tetragonal Zr₂BiKO₆ [P4mm, no. 99]
functional: DFT-PBEsol
calculated band gap: 2.98 eV

orthorhombic SnZnO₃ [Amm2, no. 38]
functional: rigid-ion Morse (force field)
remark: without LO-TO splitting
top optical phonon: 813 cm-1

orthorhombic ordered Mg₀.₅Cd₀.₂₅Zn₀.₂₅Te [Pmm2, no. 25]
functional: DFT-r2SCAN
lowest optical phonon at the zone centre (negative if imaginary): 36.70 cm⁻¹
mean electronic relative permittivity: 6.174
long-wavelength refractive index (mean over directions): 2.485

Cd6SeS3Te2 [C2], +2.4% shear strain between [100] and [010]
functional: Stillinger-Weber (force field)
lowest optical phonon at the zone centre (negative if imaginary): 76.54 cm⁻¹

fcc La [Fm-3m]
functional: DFT-PBEsol
lattice constant a: 5.151 Å
density: 6.750 g/cm³
mean distance to the nearest neighbour: 3.642 Å
mean distance from La to its 12 nearest neighbours: 3.642 Å
experimental value: a = 5.296 Å (β fcc, phase stable above 330 C), density = 6.17 g/cm³ (β, 293 K)

KAlS2 [P-4m2]
functional: PET-OMAD-S (machine-learned potential)
energy of formation: -1.15 eV/atom

orthorhombic PtLu [Cmcm, no. 63], lattice fixed to that of YPt
functional: rev-vdW-DF2
density of states within about 0.2 eV of the Fermi level: 0.641 states/eV per atom
mean Fermi velocity: 4.969 10⁵ m/s

orthorhombic ordered Mg₀.₆Zn₀.₂Cd₀.₂ [Imm2, no. 44]
functional: DFT (LDA)
density of states within about 0.2 eV of the Fermi level: 0.315 states/eV per atom

brookite TiO₂ [Pbca, no. 61]
functional: DFT-r2SCAN
static permittivity: 61.5
experimental value: static permittivity = 78 (brookite, mean over directions)

rhombohedral Cd₇S₅Se₂ [R3m, no. 160]
functional: Stillinger-Weber (force field)
bulk modulus: 59 GPa

trigonal InRbAsH [P3m1, no. 156]
functional: PET-OMat-S (machine-learned potential)
elastic constant C44: 15.99 GPa
Poisson's ratio (Hill average): 0.234
longitudinal speed of sound in a polycrystal: 3.368 km/s
transverse speed of sound in a polycrystal: 1.984 km/s
elastic Debye temperature: 217.5 K

monoclinic Zn₂CdBeSe₄ [Cm, no. 8]
functional: DFT-PBEsol
transverse speed of sound in a polycrystal: 2.265 km/s
elastic Debye temperature: 268.4 K

Sr2Nb2O7 [C2/m]
functional: DFT-r2SCAN
remark: doubtful
mean electron mass: 2.24 m_e

tetragonal Ga₂AgZr [P4/mmm, no. 123], at 3 gigapascals
functional: DFT-PBEsol
remark: without LO-TO splitting
top optical phonon: 235 cm-1

cubic InRhMn₂ [F4̄3m, no. 216], lattice fixed to that of Mn₂CoIn
functional: PET-OMat-S (machine-learned potential)
remark: without LO-TO splitting
top optical phonon: 241 cm-1

tetragonal AgBaSi₆ [P4/mmm, no. 123]
functional: DFT-r2SCAN
calculated band gap: 0.00 eV